Computed values

TaCu2Zn3 (P4/mmm, #123) was studied in r2SCAN, where its per-atom electron population of the occupied Ta(5d) states equals 4.5, its occupied Ta 5d band center relative to the Fermi level equals -2.18 eV, its per-atom electron population of the occupied Cu(3d) states equals 9.8, its occupied Cu 3d band center relative to the Fermi level equals -3.37 eV, its per-atom electron population of the occupied Zn(3d) states equals 10 and its occupied Zn 3d band center relative to the Fermi level equals -7.61 eV.

Yb2RhIrO6 (C2/m, #12) was studied in r2SCAN, where its E_form equals -2.15 eV/atom.

Pd5Al2Ge (Pbam, #55) was studied in r2SCAN, where its resistivity × MFP, worst axis equals 17.7 ×10⁻¹⁶ Ω m².

Within r2SCAN, Sr2MnN3 (P-1) is found to have an E_form of -0.92 eV/atom.

ZrTi2Au6 (C2/m) was studied in r2SCAN, where its abs(m_spin) on Ti (SOC) equals 0.68 μB.

MgIrCuGa (F-43m, #216) was studied in r2SCAN, where its ħω_p equals 7.18 eV, its square root of the mean-square Fermi velocity equals 8.82 ×10⁵ m/s and its ρλ equals 8.97 ×10⁻¹⁶ Ω m².

Within r2SCAN, Y3AuO6 (P-1, #2) is found to have a ratio of bulk modulus to shear modulus of 2.22, a speed of longitudinal sound waves of 5.99 km s⁻¹, a transverse sound velocity of 3.18 km s⁻¹, a mean acoustic wave velocity of 3.55 km s⁻¹, a Debye temperature of 443 K and a κ_L,min of 1.2 W/(m K).

NdOsO4 (Pna2_1, #33) was studied in r2SCAN shifted to the HSE06 gap (remark: 4f levels left out), where its theoretical E_onset − E_g equals 0.09 eV, its direct-transition absorption onset at α = 10 × 10⁴ cm⁻¹ equals 2.32 eV, its direct contribution to the absorption coefficient at 589 nm equals 0.00 per μm and its ideal solar conversion efficiency of a 0.5 micron thick PV cell without phonon-assisted absorption equals 18.1 %.

Within HSE06, IrSbSe4 (C2/m, #12) is found to have a theoretical minimum direct energy gap of 1.12 eV, a theoretical electronic band gap E_g with SOC included of 0.95 eV and a theoretical minimum vertical band gap in the presence of SOC of 1.11 eV.

RaAl4 (I4/mmm, #139) was studied in r2SCAN, where its ħω_p equals 3.62 eV, its square root of the mean-square Fermi velocity equals 7.29 ×10⁵ m/s, its ρλ equals 29.2 ×10⁻¹⁶ Ω m², its ω_p,min equals 2.07 eV, its maximum plasma energy ħω_p equals 4.19 eV and its resistivity–mean free path product along the best axis equals 22.4 ×10⁻¹⁶ Ω m².

Within r2SCAN+rVV10, C18H6F18N2 (P-1, #2) is found to have a distance to the convex hull of 229 meV atom⁻¹, a cohesive energy per atom of 4.99 eV/atom and a density of 2.16 g/cc.

Ca3Rh3Zn8 (Immm, #71) was studied in r2SCAN, where its N_3d(E_F) of Ca in states/(eV·Ca atom) equals 0.41, its N_4d(E_F) of Rh in states/(eV·Rh atom) equals 0.40 and its N_3d(E_F) of Zn in states/(eV·Zn atom) equals 0.008.